DFT results

compound & case & theory & remark & initial-state O 1s core-level binding energy shift relative to the O average in the defect-free film [eV] & defect-induced initial-state shift in the O 1s binding energy of the same atom [eV] \\
\hline
a-InGaZnO4 cooled at a rate of 270 × 10¹² K/s & O atom (of a hydroxyl; neighbours In at 2.17 Å (which has 6 O), In at 2.19 Å (3 O); H at 1.048 Å; 1.05 Å from the defect) at interstitial H (charge -1; as a hydroxyl; nearest metals Ga at 2.2 Å, In at 2.6 Å, In at 2.6 Å, Zn at 2.9 Å and In at 3.4 Å) & r2SCAN & not checked against measurements; a learned potential made the glass; it may ionize in a larger cell; metals trap two of the electrons, and in HSE06 such forms are almost never as stable as charge +1; without the cell's charged background, about 0.2 eV higher per unit of positive charge; with the core hole its sign may differ & -0.11 & 0.00 \\